Compound  Space group  Case  Functional  Remark  Result
Co4AgCu  Amm2  -  PET-OMat-S (machine-learned potential)  -  volume 12.2 Å³ per atom
trigonal Be5Cd3S4Se4  No. 156  external pressure of 4 GPa  HSE06  -  volume 18.6 Å³ per atom
chalcopyrite MgGeAs2  -  external pressure of 2 GPa  HSE06  -  lattice constant a 5.903 Å; lattice constant c 10.96 Å; density 4.293 g/cm³; mean distance to the nearest neighbour 2.456 Å; shortest distance from As to its first shell of neighbours 2.413 Å; longest distance from As to its first shell of neighbours 2.585 Å
hexagonal FeHfAs  No. 189  -  PBEsol  not the ground state  elastic constant C13 174.3 GPa; elastic constant C33 277.2 GPa; elastic constant C44 125.4 GPa; largest spin moment on one atom 1.150 μB; Poisson's ratio (Hill average) 0.327; longitudinal speed of sound in a polycrystal 4.711 km/s